Compound & Space group & Functional & Bulk modulus B0 [GPa] \\
\hline
lithium tantalum boride LiTa3B8 & P6/mmm, hexagonal & r²SCAN & 200 \\